First-principles data

With HSE06 on r2SCAN geometries (VASP), we obtain for Sc_Ga at the (111) CTB in gallium phosphide [F4̄3m, #216] (a rotation twin, charge 0, relative to its site in the bulk) (remark: not checked against measurements) a segregation energy E_seg (negative if favourable) in locally hexagonal stacking, 1.2 Å from the fault centre on the anion-face side of -0.043 eV and a site energy ΔE in a cubic stacking environment, 2.0 Å from the centre of the planar defect towards the cation-terminated face of -0.059 eV.
Calculations on Zr on Ga's site at the intrinsic stacking fault on (111) in GaAs [F-43m] (charge +1, relative to its site in the bulk on the polar fault's lower-energy side) with HSE06 on r2SCAN geometries (VASP) (remark: not checked against measurements; uncertain by about 0.005 eV from the potential step across the fault) yield a site energy ΔE in a hexagonal (h) stacking environment, 0.4 Å from the centre of the planar defect towards the cation-terminated face of -0.155 eV and a segregation energy E_seg (negative if favourable) in locally hexagonal stacking, 2.9 Å from the fault centre on the anion-face side of -0.091 eV.
Calculations on Ag_Au at the (111) CTB in gold [Fm3̄m, #225] (relative to its site in the bulk) with r2SCAN (VASP) (remark: not checked against measurements) yield a site energy ΔE in a hexagonal (ABA) stacking environment, 0.0 Å from the central plane of the planar defect of 0.002 eV, a site energy at 2.4 Å from the fault center (cubic stacking) of 0.000 eV and a site energy at 4.8 Å from the fault center (cubic stacking) of 0.000 eV.
With PBEsol on rescaled r2SCAN geometries (VASP), we obtain for Ge substituting for P at an intrinsic stacking fault (ISF) on (111) in aluminum phosphide [F4̄3m, #216] (charge -1, relative to its site in the bulk on the polar fault's lower-energy side) (remark: not checked against measurements; uncertain by about 0.005 eV from the potential step across the fault) a segregation energy E_seg (negative if favourable) in locally hexagonal stacking, 0.4 Å from the fault centre on the anion-face side of 0.008 eV, a site energy ΔE in a hexagonal (h) stacking environment, 2.8 Å from the centre of the planar defect towards the cation-terminated face of 0.046 eV and a relative energy of the site in a cubic-stacked layer 3.6 Å from the fault centre towards the anion-terminated face of -0.009 eV.